DFT results

formula  space group  method  remark  m<sub>h</sub>* (harmonic average over directions) [m_0]
K<sub>3</sub>Ca<sub>2</sub>F<sub>7</sub>  I4/mmm  DFT (r2SCAN)  doubtful  6.459